According to r2SCAN-D4//ωB97X-D3(BJ), the gas-phase ion-pair formation e⁻ + WOCl4(PMe3) → WOCl4⁻ + PMe3⁺ + e⁻ (remark: not checked against measurements) has a thermochemical threshold at 0 K of 5.18 eV.